Calculated properties

Ag₂InGaO₄ (space group #164), at a temperature of 600 K
functional: r²SCAN
a-axis lattice thermal conductivity of a single 100 nm grain: 4.2 W/mK
κL along b in a single 100 nm grain: 4.2 W/mK
c-axis lattice thermal conductivity of a single 100 nm grain: 5.2 W/mK

AgZn₃GaS₅ (space group #1)
functional: r²SCAN
static εr: 8.7

La₅B₄N₉ (space group #57)
functional: r²SCAN
one-dimensional rms displacement of La atoms at 298 K: 0.071 Å
one-dimensional rms displacement of B atoms at 298 K: 0.069 Å
one-dimensional rms displacement of N atoms at 298 K: 0.087 Å

As2Se2S (space group C2/m), holes
functional: HSE06 + SOC
900 K Seebeck coefficient when doped to 1e+18 carriers per cubic centimeter: 604 uV/K
900 K Seebeck coefficient when doped to 1e+19 carriers per cubic centimeter: 496 uV/K
900 K Seebeck coefficient when doped to 1e+20 carriers per cubic centimeter: 302 uV/K
900 K Seebeck coefficient when doped to 1e+21 carriers per cubic centimeter: 118 uV/K